Computed values

crystal	method	remark	electronic energy change of the reaction, ΔE [eV]	ΔrG at 200 °C, pi = 1 bar for every gas [eV]	ΔrG at 300 °C, pi = 1 bar for every gas [eV]	ΔrG at 400 °C, pi = 1 bar for every gas [eV]
reaction 3 Al(C2H5)3(g) + 2 NiCp(NO)(g) → Ni2Al3(s) + 2 CH2CHCHCH2(g) + 6 C2H4(g) + 3 C2H6(g) + 2 CO(g) + 1/2 H2(g) + N2(g)	optB88-vdW//rev-vdW-DF2	this method missed its lab check, putting depositions too far uphill	-1.84	-8.61	-9.90	-11.17